{"compound": "rhombohedral KCd2Zn2As3", "space_group": "R-3m", "system": "selenium replacing arsenic (SeAs) (4-fold site), substitution level 1/12", "method": "r2SCAN", "lattice parameter a [angstrom]": 4.299, "lattice parameter c [angstrom]": 36.85, "avg. dopant–NN distance (4 neighbors) [angstrom]": 2.698, "relative variation of the volume per atom [%]": 0.441}
{"compound": "SrSnO3", "space_group": "Cmcm", "system": "Si substituting for Sn, 1 in 6", "method": "r2SCAN", "lattice parameter a [angstrom]": 3.136, "cell length b [angstrom]": 10.72, "lattice parameter c [angstrom]": 7.600, "avg. dopant–NN distance (6 neighbors) [angstrom]": 1.874, "relative variation of the volume per atom [%]": -3.508}
{"compound": "rhombohedral InGa6P3As4", "space_group": "R3m", "method": "r2SCAN", "lattice parameter a [angstrom]": 3.986, "lattice parameter c [angstrom]": 68.46}
{"compound": "tetragonal In2SbTe", "space_group": "P4/mmm", "method": "r2SCAN", "lattice parameter a [angstrom]": 4.364, "lattice parameter c [angstrom]": 6.110, "density ρ [g/cm3]": 6.835, "mean nearest-neighbour (NN) spacing [angstrom]": 3.055, "min. internuclear distance [angstrom]": 3.055}
{"compound": "orthorhombic Sr5Pt2Sn", "space_group": "Fmmm", "system": "zinc replacing platinum (ZnPt), substitution level 1/8", "method": "r2SCAN", "lattice parameter a [angstrom]": 11.66, "cell length b [angstrom]": 11.77, "lattice parameter c [angstrom]": 15.45, "d_avg (doped site to nearest atom) [angstrom]": 2.532, "relative variation of the volume per atom [%]": 1.251}
{"compound": "BaMgPb", "space_group": "P4/nmm", "method": "r2SCAN", "lattice parameter a [angstrom]": 4.987, "lattice parameter c [angstrom]": 8.244, "density ρ [g/cm3]": 5.974, "mean nearest-neighbour (NN) spacing [angstrom]": 3.258, "mean interatomic distance between lead and its 4 nearest neighbouring atoms [angstrom]": 3.062}
{"compound": "monoclinic TaPt4", "space_group": "C2/m", "method": "r2SCAN", "lattice parameter a [angstrom]": 8.909, "cell length b [angstrom]": 3.925, "lattice parameter c [angstrom]": 6.300}
{"compound": "tetragonal ZrCoPt2", "space_group": "P4/mmm", "method": "r2SCAN", "lattice parameter a [angstrom]": 3.924, "lattice parameter c [angstrom]": 3.971}